Compound, Space group, Method, Result
Ta2Pd8Ga, Immm, DFT-r2SCAN, "ħω_p (intraband, unscreened) 3.14 eV; minimum unscreened plasma energy over polarizations 1.88 eV; lowest plasmon energy 22.74 eV; absorptance averaged over the solar spectrum in the opaque limit 44 %; fraction of daylight transmitted by a 10-nm-thick film 15 %; hyperbolic bandwidth 0.00 eV"
LaRh2Bi3, Pmc21, DFT-r2SCAN, "ħω_p (intraband, unscreened) 2.84 eV; minimum unscreened plasma energy over polarizations 2.56 eV; lowest plasmon energy 14.15 eV; absorptance averaged over the solar spectrum in the opaque limit 43 %; fraction of daylight transmitted by a 10-nm-thick film 23 %; hyperbolic bandwidth 0.00 eV"
Ba3Pt8Ag, R3m, DFT-r2SCAN, "ħω_p (intraband, unscreened) 3.93 eV; minimum unscreened plasma energy over polarizations 3.85 eV; lowest plasmon energy 11.48 eV; absorptance averaged over the solar spectrum in the opaque limit 45 %; fraction of daylight transmitted by a 10-nm-thick film 23 %; hyperbolic bandwidth 0.00 eV"
NbV2Al, P4/mmm, DFT-r2SCAN, "ħω_p (intraband, unscreened) 2.75 eV; minimum unscreened plasma energy over polarizations 2.55 eV; lowest plasmon energy 18.69 eV; absorptance averaged over the solar spectrum in the opaque limit 44 %; fraction of daylight transmitted by a 10-nm-thick film 16 %; hyperbolic bandwidth 0.00 eV"
ScPd8Sn2, Immm, DFT-r2SCAN, "ħω_p (intraband, unscreened) 4.61 eV; minimum unscreened plasma energy over polarizations 3.87 eV; Q_LSP (−ε′/ε″) at 633 nm 0.22; absorptance averaged over the solar spectrum in the opaque limit 40 %; fraction of daylight transmitted by a 10-nm-thick film 24 %; hyperbolic bandwidth 0.00 eV"
ScMgSn, P6_3/mmc, DFT-r2SCAN, "ħω_p (intraband, unscreened) 3.43 eV; minimum unscreened plasma energy over polarizations 2.91 eV; lowest plasmon energy 13.83 eV; absorptance averaged over the solar spectrum in the opaque limit 47 %; fraction of daylight transmitted by a 10-nm-thick film 30 %; hyperbolic bandwidth 0.00 eV"
HfSb2, P4/nmm, DFT-r2SCAN, "ħω_p (intraband, unscreened) 4.33 eV; minimum unscreened plasma energy over polarizations 2.22 eV; lowest plasmon energy 16.82 eV; absorptance averaged over the solar spectrum in the opaque limit 46 %; fraction of daylight transmitted by a 10-nm-thick film 17 %; hyperbolic bandwidth 0.07 eV"
Ca4Pt2AgAu, R-3m, DFT-r2SCAN, "ħω_p (intraband, unscreened) 5.30 eV; lowest plasmon energy 5.67 eV; Q_LSP (−ε′/ε″) at 633 nm 0.50; absorptance averaged over the solar spectrum in the opaque limit 37 %; fraction of daylight transmitted by a 10-nm-thick film 38 %; hyperbolic bandwidth 0.00 eV"
Ta2Ga3, C2/m, DFT-r2SCAN, "ħω_p (intraband, unscreened) 4.29 eV; minimum unscreened plasma energy over polarizations 3.43 eV; lowest plasmon energy 18.64 eV; absorptance averaged over the solar spectrum in the opaque limit 46 %; fraction of daylight transmitted by a 10-nm-thick film 22 %; hyperbolic bandwidth 0.00 eV"
Ta3C2, R-3c, DFT-r2SCAN, "ħω_p (intraband, unscreened) 3.95 eV; minimum unscreened plasma energy over polarizations 3.38 eV; lowest plasmon energy 23.38 eV; absorptance averaged over the solar spectrum in the opaque limit 46 %; fraction of daylight transmitted by a 10-nm-thick film 19 %; hyperbolic bandwidth 0.00 eV"
NiPdPtSn, P4/nmm, DFT-r2SCAN, "ħω_p (intraband, unscreened) 4.98 eV; minimum unscreened plasma energy over polarizations 4.49 eV; lowest plasmon energy 14.62 eV; Q_LSP (−ε′/ε″) at 633 nm 0.29; absorptance averaged over the solar spectrum in the opaque limit 38 %; fraction of daylight transmitted by a 10-nm-thick film 28 %"
HfPdAs, P-62m, DFT-r2SCAN, "ħω_p (intraband, unscreened) 2.73 eV; minimum unscreened plasma energy over polarizations 2.48 eV; lowest plasmon energy 18.99 eV; absorptance averaged over the solar spectrum in the opaque limit 50 %; fraction of daylight transmitted by a 10-nm-thick film 28 %; hyperbolic bandwidth 0.00 eV"